{"compound": "Nd₃GdAl₄O₁₂", "space_group": "Pm", "system": "(100)-oriented surface", "method": "r2SCAN", "surface energy [J/m²]": 1.80}
{"compound": "TaNi₄Al₃", "space_group": "R-3m", "system": "(0001)-oriented surface, treated as non-magnetic", "method": "r2SCAN", "surface energy [J/m²]": 2.04}
{"compound": "Ag₂HgGeTeS₃", "space_group": "P1", "system": "(100)-oriented surface", "method": "r²SCAN+rVV10", "surface energy [J/m²]": 0.36}
{"compound": "Ba₂SrSb₂", "space_group": "P2₁/c", "system": "(011)-oriented surface", "method": "r²SCAN+rVV10", "surface energy [J/m²]": 0.54}